When MgZrCuRh in P-42m is calculated with HSE, the formation energy is -0.48 eV per atom.